When palladium at the iridium position (PdIr) (next to 6 Ga and 7 Ir) in Ir₂Ga intermetallic (#10) (1 in 16) is calculated with vdW-DF2, the electronic DOS in a window of about ±0.4 eV centered on the Fermi energy is 0.562 states/eV per atom.
When neutral antisite cesium on the rubidium sublattice (CsRb) in CsRbPtC₂ (cesium rubidium platinum carbide) (#156) (30-atom cell, from the pure elements) is calculated with PBEsol, the ΔEf is -0.11 eV.
When a neutral vacant oxygen site (Va(O)) in PbVAsO₆ (#149) (27-atom cell, from the pure elements) is calculated with r²SCAN (remark: doubtful), the ΔEf is 2.03 eV.
We ran HSE12s on BaFeAl3 (Pm-3m) and found that its electronic DOS in a window of about ±0.4 eV centered on the Fermi energy is 0.284 states/eV per atom.
When a neutral Zn vacancy (next to 12 Zn) in Zn7Al (Fm-3m) (32-atom cell, Al-rich) is calculated with PET-OMAD-S (machine-learned potential), the ΔEf is 0.38 eV.
When ordered Hg₀.₂Zn₀.₈S₀.₆Te₀.₄ (#160) is calculated with SevenNet-l3i5 (machine-learned potential), the lowest zone-center optical phonon frequency (negative if imaginary) is 25.69 cm-1.
When a neutral vacant zinc site (VZn) (site 2 of 2) in CaAu₆Zn₆ intermetallic (#12) (26-atom cell) is calculated with LDA, the electronic DOS in a window of about ±0.4 eV centered on the Fermi energy is 0.299 states/eV per atom.
When a (101̄0) slab of CaPtGe (calcium platinum germanide) (#189) (12.1 Å film) is calculated with PBEsol, the γ_surf is 1.08 J m⁻².
When Pd substituting for Ge in Ge2As2Te5 (P-3m1) (25% Pd) is calculated with r2SCAN+rVV10, the calculated highest occupied to lowest unoccupied eigenvalue gap is 0.000 eV.
When a (100) slab of Tl₄InBr₅ (thallium indium bromide) (#87) (5.2 Å film) is calculated with vdW-DF3-opt1, the ionization energy is 5.50 eV.
We ran optB86b-vdW on a neutral iodine interstitial (Iᵢ) in KNa₂AcI₆ (potassium sodium actinium iodide) (#146) (30-atom cell) and found that its net spin magnetic moment per cell is 1 μB and its highest spin magnetic moment among all atomic sites is 0.282 μB.
We ran r²SCAN on the (11-20) surface of Ba2PtAl2 (R-3m) (6.4 Å film) and found that its electronic DOS in a window of about ±0.2 eV centered on the Fermi energy is 0.838 states/eV per atom.